Ni4BeBH2 (I422, No. 97) by r2SCAN -> density 7.31 g/cm³, cohesive energy per atom 4.32 eV per atom, Fermi-level density of states 0.339 per eV per atom
SiAs2 (P-421m) by HSE06 -> calculated electronic band gap 1.27 eV
FeCrO4 (iron(II) chromate) (P2/c, No. 13) by r²SCAN+U -> net spin moment 0.00 μB per atom
VAl (Cmmm) by r2SCAN -> net spin moment 0.00 μB per atom
AcNi2Sn2 (P4/nmm, No. 129) by r2SCAN -> volume 21.3 A^3/atom
LaAu2Bi (P6_3/mmc, No. 194) by r2SCAN -> ΔHf -0.79 eV per atom
ScVO3 (Cc, No. 9) by r²SCAN+U+rVV10 -> maximum on-site magnetic moment 1.48 μB, μ_0M_s 0.00 T, energetic preference for ferromagnetism over the lowest-lying alternative ordering -12 meV per magnetic atom
Cs2TiSe3 (Cmcm, No. 63) by PBE -> density 4.21 g/cm³, cohesive energy per atom 3.72 eV per atom
NaMn2SbSe (P4mm) by r2SCAN -> density 4.14 g/cm³, signed distance to the hull of all other phases (positive above) 20 meV atom⁻¹, cohesive energy per atom 3.20 eV per atom
Na2CoO3 (Cmc2_1, No. 36) by r²SCAN+U -> net spin moment 0.00 μB per atom
CrTi3O6 (P1, No. 1) by r²SCAN+U -> ΔHf -2.94 eV per atom
SrTa2F12 (P2/m) by r²SCAN+rVV10 -> density 4.53 g/cm³, signed distance to the hull of all other phases (positive above) 44 meV atom⁻¹, cohesive energy per atom 5.62 eV per atom